Simulation summary

Crystal  Symmetry  System  Theory  Remark  Result
alpha-nickel(II) sulfide  -  -  PBE  -  density of states N(E) averaged over approximately E_F ± 0.4 eV 0.768 states/eV per atom
indium phosphide  -  (001) slab, approx. thickness 14 Å, Ga instead of the outermost In  PBE  -  WF 4.98 eV
hR3-calcium disilicide  -  neutral calcium monovacancy (V_Ca), calculated in a cell of 48 atoms  r²SCAN+D3(BJ)  doubtful: the average over energy may be far from the value at the Fermi level itself, and can even change the other way  density of states N(E) averaged over approximately E_F ± 0.4 eV 0.120 states/eV per atom
Mg1 Se2 Zn1(11-20)  R3m  8.2 Å slab  PBE+D2  doubtful: it includes the strain energy of another functional's geometry  γ_surf 0.47 J/m^2